First-principles data

With DFT-PBE, we obtain for CuPt-ordered InGaAs2 a bulk modulus K of 54 GPa. Calculations on In3P2As (space group Imm2) with PBE+D4 yield a bulk modulus K of 61 GPa.